Simulation summary

- PdW₈ (I4/mmm, #139): PET-MAD-S 1.6 (machine-learned potential) ΔHf 0.10 eV/atom
- Al₂TaTi₃C₂ (P3m1, #156): WC ΔHf -0.77 eV/atom
- L12 TiIr3 (Pm-3m): DFT-PBEsol ΔHf -0.73 eV/atom
- Ni₈Co₂FeMn (Fmm2, #42): MACE-MPA-0 (machine-learned potential) ΔHf -0.02 eV/atom
- Al₅In₂Sb₇ (R3m, #160): DFT-r2SCAN ΔHf -0.25 eV/atom
- AuZr₄ (I4/mmm, #139): DFT-r2SCAN ΔHf -0.25 eV/atom
- AuSO4 (I-4): DFT-HSE06 ΔHf -0.68 eV/atom
- Ru₃AlTa (Cmcm, #63): r2SCAN+SOC ΔHf -0.47 eV/atom
- SnSr₄Te₅ (I4/mmm, #139): DFT-r2SCAN ΔHf -1.67 eV/atom
- AlZnSbS (R3m, #160): DFT (LDA) (remark: doubtful: it includes the strain energy of another functional's geometry) ΔHf -0.44 eV/atom
- Ag₃AuSc₄ (P4/mmm, #123): DFT-r2SCAN ΔHf -0.44 eV/atom
- ordered Cd₀.₄Hg₀.₄Zn₀.₂S (I4̄m2, #119): DFT-HSE06 ΔHf -0.60 eV/atom
- Zn₃PtMg₂ (R3̄m, #166): AM05 ΔHf -0.43 eV/atom
- Ni₂Nb (Immm, #71): DFT-r2SCAN ΔHf -0.22 eV/atom
- Nb4AuGaC2 (P-6m2): vdW-DF3-opt2 (remark: doubtful: it includes the strain energy of another functional's geometry) ΔHf -0.54 eV/atom
- Sc3NiAl5 (P-62m): DFT-PBEsol ΔHf -0.56 eV/atom
- AlAgNiCo (Pmm2, #25): DFT-PBEsol ΔHf 0.00 eV/atom
- MgCdAl4O8 (F-43m): DFT-PBEsol ΔHf -2.80 eV/atom
- FeMn₂B₂ (Cmmm, #65): DFT-PBEsol ΔHf -0.39 eV/atom
- Y3Ru2In (P4/mmm): DFT-HSE06 (remark: doubtful: it includes the strain energy of another functional's geometry) ΔHf -0.54 eV/atom
- Heusler InCo₂Fe: r2SCAN+rVV10 ΔHf 0.01 eV/atom
- ZrTiHfN3 (Imm2): AM05 (remark: doubtful: it includes the strain energy of another functional's geometry) ΔHf -2.04 eV/atom
- Ti₆N (Cmmm, #65): WC ΔHf -0.66 eV/atom
- antimony(III) phosphate (Cmcm, #63): PBEsol+D3 ΔHf -1.92 eV/atom